First-principles data

Nb2SnO6 (space group P-3m1) by PBEsol => m_h* (harmonic average over directions) 1.592 m_0
La2FeTiO6 (lanthanum iron titanium oxide) (space group Fm-3m, #225) by PBE (remark: doubtful: it includes the strain energy of another functional's geometry) => formation energy -2.78 eV/atom
Ga2AlP3 (gallium aluminum phosphide) (space group R3, #146) by PBE => mean atomic volume 20.9 Å^3/atom
CdAl2Te4 (cadmium aluminum telluride) (space group Fd-3m, #227) by PBE => formation energy -0.39 eV/atom
GdPd3B (gadolinium palladium boride) (space group Pm-3m, #221) by revPBE => magnetic moment 1.45 Bohr magnetons per atom
CaHg2SnO5 (calcium mercury tin oxide) (space group P3m1, #156) by r²SCAN+D3(BJ) => calculated band gap 0.00 eV
Ge2Au2Te5 (space group P-3m1, #164), -2.4% uniaxial deformation along [1-100], cell otherwise fixed by rev-vdW-DF2 => average nearest-neighbor distance 2.849 Å, minimum first-shell distance around Te 2.796 Å, maximum distance from Te to its first-shell neighbors 3.183 Å
AlWMo intermetallic (space group I4mm, #107) by PET-OMat-S (machine-learned potential) => formation energy -0.08 eV/atom
TaNbN2 (tantalum niobium nitride) (space group P-6, #174), in the TaVN2 lattice by PBEsol => electronic DOS in a window of about ±0.4 eV centered on the Fermi energy 0.119 states/eV per atom
tantalum disulfide, 2D form by PW91 => electronic DOS in a window of about ±0.2 eV centered on the Fermi energy 0.515 states/eV per atom
MnCoPt3Pd3 intermetallic (space group P-4m2, #115), in the MnCoPt3Ni3 lattice by r2SCAN => magnetic moment 1.00 Bohr magnetons per atom
B3PSb2 (space group P3m1), +1% biaxial strain in the (0001) plane by r2SCAN => calculated lowest direct bandgap 0.977 eV